Simulation summary

Calculations on a neutral H interstitial in ZrVSi2O7 (C2) (33-atom cell, from the pure elements) with DFT-PBEsol yield a defect formation energy of 0.7 eV. With LDA (VWN), we obtain for TiMo8(110) (I4/mmm, No. 139) (13.3 Å film) (remark: doubtful) a density of states within about 0.2 eV of the Fermi level of 0.808 states/eV per atom. With PET-OMAD-S (machine-learned potential), we obtain for ZrAuGe2 (P4/nmm) an energy of formation of -0.5 eV per atom. Calculations on a copper dopant on an iron site (Cu_Fe) in SrFe2In3 (Cmcm, No. 63) (1 in 8) with DFT-PBEsol (remark: not the ground state) yield a substitution energy of -0.5 eV.